We ran r2SCAN+SOC on ZrPdGe in Pnma (r2SCAN structure, axes b < a < c) (remark: its Fermi surface is small, so slight doping could change this greatly) and found that its mean Fermi velocity v_F is 3.20 ×10⁵ m/s.
We ran HSE06 on SrPdAs in P6₃/mmc (r2SCAN structure) and found that its mean Fermi velocity v_F is 9.67 ×10⁵ m/s.